* Cd3NiCr8S16 (Cc, no. 9): HSE06 calculated minimum vertical gap between the valence and conduction bands 1.85 eV
* Ni2Sb2Se5 (P3m1, no. 156): r2SCAN+rVV10 largest local moment 1.24 μ_B, saturation magnetization 0.00 T, spin polarization ratio at the Fermi energy (absolute value) 0.00 %